{"compound": "the reaction Zr(N(CH3)2)3(Cp)* → Zr(N(CH3)2)2(Cp)* + N(CH3)2* on Al-terminated D023-ZrAl3(110)", "method": "rev-vdW-DF2", "zirconium-nitrogen distance in the activated complex (bond being broken) [Å]": 2.94, "ν‡ (magnitude of the imaginary frequency, fixed slab) [1/cm]": 64, "q_ads(TS), net Bader charge [e]": -1.05, "ZPVE correction to the forward barrier height [eV]": 0.03}